Formula	Symmetry	Functional	E$_{f}$ [eV/atom]
monoclinic SnGe	#8	r²SCAN	0.23